DFT results

r²SCAN+SOC predicts that the (010) surface of ZrTiTe3 (P21/m) (7.6 Å film) (remark: doubtful: it includes the strain energy of another functional's geometry) has a specific surface energy of 0.64 J m-2.

LDA predicts that a (110) slab of AgRuScZr (P4mm, #99) (9.0 Å thin film) (remark: doubtful: it includes the strain energy of another functional's geometry) has a specific surface energy of 1.65 J m-2.

r²SCAN+D4 predicts that a (100) slab of ordered In0.8Al0.2P (I-4m2, #119) (8.2 Å thin film) (remark: doubtful: it includes the strain energy of another functional's geometry) has a specific surface energy of 0.86 J m-2.

HSE gives a (10-10) slab of Ga3Mg3PdPt2 (P-62m, #189) (18.1 Å thin film) (remark: doubtful: it includes the strain energy of another functional's geometry) a specific surface energy of 1.24 J m-2.

MS1 gives the (110) surface of SrScAgSSe2 (Cmcm) (3.8 Å film) (remark: doubtful: it includes the strain energy of another functional's geometry) a specific surface energy of 0.60 J m-2.

GGA-PBEsol predicts that a (110) slab of CuHf4Zn3 (P4/mmm, #123) (4.6 Å thin film) has a specific surface energy of 1.96 J m-2.

GGA-PBEsol gives a (001) slab of PPdS (P213, #198) (8.7 Å thin film) a specific surface energy of 0.56 J m-2.

r²SCAN predicts that a (11-20) slab of ordered TaW0.5Mo0.5C2 (P3m1, #156) (7.4 Å thin film) has a specific surface energy of 3.18 J m-2.

MEAM (force field) predicts that a (11-20) slab of CoFeNi2 (P-3m1, #164) (4.9 Å thin film) has a specific surface energy of 2.07 J m-2.

SevenNet-l3i5 (machine-learned potential) gives a (001) slab of NiYZn3 (P21/m, #11) (13.0 Å thin film) a specific surface energy of 0.88 J m-2.

GGA-PBEsol predicts that a (110) slab of N2ScZr (P4/mmm, #123) (6.8 Å thin film) has a specific surface energy of 1.54 J m-2.

rev-vdW-DF2 gives the (110) surface of RuZn4 (I4/m) (17.7 Å film) (remark: doubtful: it includes the strain energy of another functional's geometry) a specific surface energy of 1.15 J m-2.

HSE gives a (110) slab of AgAl4Ni3 (P4/mmm, #123) (6.1 Å thin film) (remark: doubtful: it includes the strain energy of another functional's geometry) a specific surface energy of 1.51 J m-2.

MACE-MPA-0 (machine-learned potential) gives a (010) slab of MgPd4Pt (Cmmm, #65) (11.6 Å thin film) a specific surface energy of 1.60 J m-2.

GGA-PBEsol predicts that the (100) surface of Co3Si (I4/mmm) (3.5 Å film) has a specific surface energy of 2.76 J m-2.

PBEsol+D3(BJ) gives a (001) slab of beta-BiCsS2 (3.6 Å thin film) (remark: doubtful: it includes the strain energy of another functional's geometry) a specific surface energy of 0.44 J m-2.